Calculated properties

r2SCAN+rVV10 predicts that Na5CuI4 (sodium copper iodide) (I4/mmm) has a magnetization M of 0.00 Bohr magnetons per atom.
PBEsol gives Pd7Te (palladium telluride) (Fm-3m) a magnetization M of 0.00 Bohr magnetons per atom.
r2SCAN gives NaCl-type InP a magnetization M of 0.00 Bohr magnetons per atom.
r2SCAN predicts that C40 NbGe2 has a magnetization M of 0.00 Bohr magnetons per atom.
r2SCAN gives NdMgHg intermetallic (P-62m) (remark: 4f moments left out) a magnetization M of 0.00 Bohr magnetons per atom.
optB86b-vdW gives CdCN2 (R-3m) a magnetization M of 0.00 Bohr magnetons per atom.
r2SCAN gives Pd5AuSn3 intermetallic (P63/mcm) a magnetization M of 0.00 Bohr magnetons per atom.
r2SCAN gives γ-Sn3N4 a magnetization M of 0.00 Bohr magnetons per atom.
r2SCANh gives In2BiP (indium bismuth phosphide) (I-42d) a magnetization M of 0.00 Bohr magnetons per atom.
r2SCAN+rVV10 gives GdPt3Si (gadolinium platinum silicide) (P4mm) (remark: the magnetic order is undecided) a magnetization M of 0.00 Bohr magnetons per atom.
r2SCAN+rVV10 predicts that KAg3TeSe (C2/m) has a magnetization M of 0.00 Bohr magnetons per atom.
r2SCAN gives La2ThS5 (Pnma) a magnetization M of 0.00 Bohr magnetons per atom.
r2SCAN+rVV10 gives Ba2Mg2CuP3 (barium magnesium copper phosphide) (P63/mmc) a magnetization M of 0.00 Bohr magnetons per atom.
r2SCAN+rVV10 gives SrSn2O3 (Pnma) a magnetization M of 0.00 Bohr magnetons per atom.
r2SCAN predicts that Sr2Ga3Si (P-6m2) has a magnetization M of 0.00 Bohr magnetons per atom.
r2SCAN+rVV10 predicts that Ti3Mn intermetallic (Immm) has a magnetization M of 0.00 Bohr magnetons per atom.